r2SCAN+U run on SrLaCoO4 (I4mm) finished: rms displacement along one axis at 298 K (Sr) = 0.068 Å, rms displacement along one axis at 298 K (La) = 0.062 Å, rms displacement along one axis at 298 K (Co) = 0.050 Å, rms displacement along one axis at 298 K (O) = 0.079 Å
r²SCAN run on molybdenum hemicarbide (Mo2C) (Pbcn), inner-shell 3d electrons of Mo atoms, reference: molybdenum, in space group 229 finished: binding energy from the Fermi level = 228.03 eV, binding energy shift = 0.13 eV, initial state part of the shift = 0.29 eV, screening part of the shift = -0.16 eV
HSE06 with spin–orbit coupling run on TlCuPS3 (P21/c), electrons finished: highest power factor over relaxation time (300 K) = 5.2 ×10¹⁰ W/(m K² s), highest power factor over relaxation time (600 K) = 13 ×10¹⁰ W/(m K² s), highest power factor over relaxation time (900 K) = 21 ×10¹⁰ W/(m K² s)
HSE06 with spin–orbit coupling run on magnesium orthoarsenate (Mg3(AsO4)2) (P2_1/c), hole transport (remark: The holes are so heavy that they may hop rather than move in bands, which the calculation assumes) finished: Seebeck coefficient at 900 K (doping 1e+18 per cm³) = 888 μV/K, Seebeck coefficient at 900 K (doping 1e+19 per cm³) = 689 μV/K, Seebeck coefficient at 900 K (doping 1e+20 per cm³) = 491 μV/K, Seebeck coefficient at 900 K (doping 1e+21 per cm³) = 291 μV/K